Calculated properties

crystal & space group & functional & result \\
\hline
Ag$_{3}$CuF$_{7}$ & Cm & r2SCAN meta-GGA & mean vibrational wavenumber of the Ag sublattice 104 cm-1; mean vibrational wavenumber of the Cu sublattice 256 cm-1; mean vibrational wavenumber of the F sublattice 248 cm-1 \\
Zn8Se7S & F-43m & r2SCAN meta-GGA & mean vibrational wavenumber of the Zn sublattice 147 cm-1; mean vibrational wavenumber of the Se sublattice 163 cm-1; mean vibrational wavenumber of the S sublattice 257 cm-1 \\
Y$_{3}$ONSe$_{2}$ & C2/m & r2SCAN meta-GGA & mean vibrational wavenumber of the Y sublattice 172 cm-1; mean vibrational wavenumber of the O sublattice 399 cm-1; mean vibrational wavenumber of the N sublattice 473 cm-1; mean vibrational wavenumber of the Se sublattice 139 cm-1 \\
TiGeSi & Cmcm & r2SCAN meta-GGA & mean vibrational wavenumber of the Ti sublattice 252 cm-1; mean vibrational wavenumber of the Ge sublattice 178 cm-1; mean vibrational wavenumber of the Si sublattice 286 cm-1 \\
GeTe$_{2}$ (germanium ditelluride) & I$\bar{4}$2d & r2SCAN+rVV10 & mean vibrational wavenumber of the Ge sublattice 178 cm-1; mean vibrational wavenumber of the Te sublattice 92 cm-1 \\
CsB$_{3}$H$_{8}$ (cesium octahydrotriborate) & Cmcm & r2SCAN meta-GGA & mean vibrational wavenumber of the Cs sublattice 50 cm-1; mean vibrational wavenumber of the B sublattice 594 cm-1; mean vibrational wavenumber of the H sublattice 1336 cm-1 \\
MgAl$_{2}$TeS$_{6}$ & C2/c & r2SCAN meta-GGA & mean vibrational wavenumber of the Mg sublattice 227 cm-1; mean vibrational wavenumber of the Al sublattice 320 cm-1; mean vibrational wavenumber of the Te sublattice 116 cm-1; mean vibrational wavenumber of the S sublattice 239 cm-1 \\
Ga$_{3}$VO$_{7}$ & R3m & r2SCAN meta-GGA & mean vibrational wavenumber of the Ga sublattice 236 cm-1; mean vibrational wavenumber of the V sublattice 440 cm-1; mean vibrational wavenumber of the O sublattice 461 cm-1 \\
Sc$_{4}$TiN$_{5}$ & I4/mmm & r2SCAN meta-GGA & mean vibrational wavenumber of the Sc sublattice 296 cm-1; mean vibrational wavenumber of the Ti sublattice 228 cm-1; mean vibrational wavenumber of the N sublattice 491 cm-1 \\
Ag$_{2}$MnSnTe$_{4}$ & I$\bar{4}$2m & r2SCAN+rVV10 & centroid of the phonon DOS 107 cm-1; Debye temperature from the mean phonon frequency 205 K; width of the largest phonon bandgap 22 cm-1; zero-point energy 19.9 meV per atom; specific heat c$_{v}$ at 298 K 0.216 J/g·K \\
Bi$_{2}$FeInO$_{6}$ & R3 & r2SCAN+U & mean vibrational wavenumber of the Bi sublattice 99 cm-1; mean vibrational wavenumber of the Fe sublattice 239 cm-1; mean vibrational wavenumber of the In sublattice 177 cm-1; mean vibrational wavenumber of the O sublattice 374 cm-1 \\
Y2CuGe4O12 & P-1 & r2SCAN meta-GGA & mean vibrational wavenumber of the Y sublattice 191 cm-1; mean vibrational wavenumber of the Cu sublattice 203 cm-1; mean vibrational wavenumber of the Ge sublattice 300 cm-1; mean vibrational wavenumber of the O sublattice 466 cm-1 \\
Zr$_{6}$Pt$_{7}$Al$_{16}$ & Fm$\bar{3}$m & r2SCAN meta-GGA & mean vibrational wavenumber of the Zr sublattice 159 cm-1; mean vibrational wavenumber of the Pt sublattice 110 cm-1; mean vibrational wavenumber of the Al sublattice 293 cm-1 \\
CsV$_{3}$O$_{6}$(SeO$_{3}$)$_{2}$ & P6$_{3}$ & r2SCAN meta-GGA & mean vibrational wavenumber of the Cs sublattice 58 cm-1; mean vibrational wavenumber of the V sublattice 364 cm-1; mean vibrational wavenumber of the Se sublattice 262 cm-1; mean vibrational wavenumber of the O sublattice 449 cm-1 \\
CuHgInTe$_{3}$ & Cm & r2SCAN+rVV10 & mean vibrational wavenumber of the Cu sublattice 123 cm-1; mean vibrational wavenumber of the Hg sublattice 60 cm-1; mean vibrational wavenumber of the In sublattice 114 cm-1; mean vibrational wavenumber of the Te sublattice 112 cm-1 \\
Ca$_{6}$FeN$_{5}$ & P6$_{3}$/mcm & r2SCAN meta-GGA & mean vibrational wavenumber of the Ca sublattice 211 cm-1; mean vibrational wavenumber of the Fe sublattice 274 cm-1; mean vibrational wavenumber of the N sublattice 382 cm-1 \\